When tetragonal LuSbY [P4/nmm] is calculated with r2SCAN, the elastic stiffness constant C33 is 153.1 GPa, the elastic stiffness constant C44 is 37.66 GPa, the polycrystalline Poisson's ratio ν (Hill average) is 0.248, the longitudinal wave speed cL in a polycrystal is 3.970 km/s, the S-wave velocity of the polycrystalline material is 2.299 km/s and the Debye temperature (elastic) is 252.5 K.